Calculated properties

Within HSE06@PBE, Ge$_3$Si$_5$ (space group #38) (-2.4% uniaxial strain parallel to [010]) is found to have a computed E$_g$ of 0.8 eV.
Within LDA (VWN), Al2ScInN4 (space group R3m) is found to have a computed E$_g$ of 1.5 eV.
Within RPBE, LaO$_3$Y (space group #156) is found to have a computed E$_g$ of 4.1 eV.
Within PBEsol, rock salt PZr is found to have a computed E$_g$ of 0.0 eV.